{"formula": "tetragonal IrMo₂Rh", "sg": "P4/mmm, No. 123", "xc": "AM05", "remark": "without LO-TO splitting", "highest phonon wavenumber at q = 0 (without LO–TO splitting) [cm⁻¹]": 205}
{"formula": "hexagonal IrKTe₂", "sg": "P6₃/mmc, No. 194", "xc": "DSH", "calculated band gap [eV]": 1.52}
{"formula": "tetragonal AsFSrZn", "sg": "P4/nmm, No. 129", "xc": "DFT-LDA", "cell volume per atom [Å³ per atom]": 17.9}
{"formula": "cubic ceric oxide", "xc": "HSE06+BSE", "remark": "doubtful", "E_b^exc of the direct-exciton ground state [eV]": 0.427, "lowest bright exciton energy [eV]": 3.231, "refractive index at λ = 589 nm from the Bethe–Salpeter equation": 2.730, "experiment": "refractive index = 2.42 (at 589 nm)"}
{"formula": "rhombohedral zinc monoxide (ZnO)", "sg": "R3m, No. 160", "xc": "HSE", "calculated minimum direct energy gap [eV]": 2.440, "experiment": "ZnO (P63mc): band gap = 3.2 eV (bulk)"}
{"formula": "Hf2Ti3Ir", "sg": "R-3m", "xc": "GGA-PBEsol", "mean density of states in a window of roughly ±0.2 eV centred on E_F [states/eV per atom]": 1.209, "Voigt–Reuss–Hill shear modulus [GPa]": 58.58, "E_VRH [GPa]": 155.7, "C11 [GPa]": 220.1, "C12 [GPa]": 100.9, "C13 [GPa]": 116.3}
{"formula": "rhombohedral Nb₂Os₃Sn₂", "sg": "R3m, No. 160", "xc": "r²SCAN", "calculated band gap [eV]": 0.24}
{"formula": "CrAlCl6", "sg": "R-3", "xc": "r²SCAN", "largest atomic spin magnetic moment [μB]": 2.826}